Computed values

compound	space group	theory	result
Ru₃Si₇	Im-3m, No. 229	DFT (r2SCAN)	volume 14.7 Å³ per atom
Ti₂Hf₂C₃(001)	C2/m, No. 12	DFT (r2SCAN)	work function 3.33 eV